Q: What does LAK with a full core hole on r2SCAN geometries give for an O atom (neighbours Zn at 1.95 Å (which has 5 O), In at 2.15 Å (5 O), In at 2.17 Å (5 O), In at 2.22 Å (6 O)) in amorphous In-Ga-Zn oxide (In:Ga:Zn = 3:2:1) (defect-free, quenched sample 8, 1 eV broadening, energy scale calibrated to ZnO's measured peak) (remark: such values missed their lab check; a learned potential made the glass)?
A: The onset of the O K-edge absorption (where the cross-section reaches 0.25 Mb) is 532.02 eV, the centroid of the O K-edge absorption (over 528 to 548 eV) is 538.24 eV, the peak energy of the O K-edge absorption (1st of 2 peaks) is 534.0 eV and the peak energy of the O K-edge absorption (2nd of 2 peaks) is 536.9 eV.

Q: What does RPBE//r2SCAN+rVV10 give for the removal of one surface atom as H2O(g) on rearranged form of α-cristobalite SiO2(101) with NH2, after adsorbing 3.7 HCl per nm² (1.63 nm² cell) (remark: not checked against measurements; an upper bound; the surface is metastable, as it has a lower form)?
A: The removal energy (at the easiest site found, with any ligands taken from the surface) is 4.60 eV.

Task: estimate the r²SCAN result for a freestanding [001]-oriented nanowire, 1.51 nm in diameter, of TiSi2 (titanium disilicide) [Cmcm] (Ti15Si30 per period, 45 atoms in total) (remark: not checked against measurements; magnetic here, unlike the bulk, perhaps spuriously).
Answer: excess energy over the bulk crystal (0 K) 0.446 eV/atom and excess energy per nominal surface area (0 K) 1.90 J/m²

Task: estimate the r2SCAN ΔSCF on r2SCAN+rVV10 geometries result for an O atom (bonded to C and Ti, and to Si of the surface; one of 2 alike) of intact adsorbed Ti(OiPr)4 on clean β-Si3N4(0001) surface (θ = 0.67 nm⁻²) (remark: not checked against measurements; the surface is metastable, as it has a lower form).
Answer: core-level O 1s binding-energy shift (relative to O bonded to C and Ti in gaseous Ti(OiPr)4) 2.04 eV, initial-state part of the O 1s shift (relative to O bonded to C and Ti in gaseous Ti(OiPr)4) 2.84 eV and final-state (screening) part of the O 1s shift (relative to O bonded to C and Ti in gaseous Ti(OiPr)4) -0.80 eV